{"formula": "ZrHfO₄", "sg": "P-1", "case": "Re replacing Hf (Re(Hf)), an ordered alloy", "xc": "DD-RSH-CAM", "distance from the Re atom to its nearest neighbour, O (charge 0) [Å]": 1.95, "displacement of the Re atom from the lattice site (charge 0) [Å]": 0.25, "distance from the Re atom to its nearest neighbour, O (charge -1) [Å]": 2.00, "displacement of the Re atom from the lattice site (charge -1) [Å]": 0.22, "distance from the Re atom to its nearest neighbour, O (charge -3) [Å]": 2.04, "displacement of the Re atom from the lattice site (charge -3) [Å]": 0.65}
{"formula": "ferroelectric NbLiO₃", "case": "Re replacing Li (Re(Li))", "xc": "DD-RSH-CAM", "distance from the Re atom to its nearest neighbour, O (charge +6) [Å]": 1.76, "displacement of the Re atom from the lattice site (charge +6) [Å]": 0.15, "distance from the Re atom to its nearest neighbour, O (charge +5) [Å]": 1.75, "displacement of the Re atom from the lattice site (charge +5) [Å]": 0.16, "distance from the Re atom to its nearest neighbour, O (charge +4) [Å]": 1.85, "displacement of the Re atom from the lattice site (charge +4) [Å]": 0.18}